DFT results

o-HfO2 (Pca21, no. 29), Vac_Hf, spin magnetic moments of 0 and 1 μB in charge states 0 and -1, respectively by DD-r²SCAN (remark: the same atoms are lower as another defect; a lower electronic state was found; such values missed their lab check) -> E_em for electron capture at q = 0 (vertical, if radiative) 0.66 eV, vertical hole photoionization energy of the defect in charge state 0 6.21 eV